| Compound | Symmetry | Functional | Remark | Formation energy referenced to the I-4m2 phases of Pb2Si3Ge5 and Zr2Si3Ge5 [meV atom⁻¹] |
|---|---|---|---|---|
| ZrPbSi3Ge5 | Imm2 | r2SCAN meta-GGA | doubtful: the cell and its end members may not have kept one structure | 1.189 |